compound & space group & case & functional & remark & result \\
\hline
CaMnFeSi2 & I-4m2 & - & MACE-MPA-0 (machine-learned potential) & - & shear modulus (Hill average) 56.44 GPa; Young's modulus (Hill average) 140.9 GPa; elastic constant C11 150.2 GPa; elastic constant C12 61.48 GPa; elastic constant C13 64.58 GPa; elastic constant C33 158.6 GPa \\
trigonal In2AgAuNi & No. 156 & (11-20) surface plane, 8.8 Å film & HISS & doubtful: it includes the strain energy of another functional's geometry & surface energy 0.91 J/m² \\
monoclinic Mg4Ba4SiGe3 & No. 6 & - & DFT-HSE06 & doubtful: it includes the strain energy of another functional's geometry & energy of mixing from BaMgSi and BaMgGe in the Pnma structure -0.033 meV/atom \\
cubic CoFeMnTi & No. 216 & - & DFT-PBEsol & - & volume 11.7 Å³ per atom \\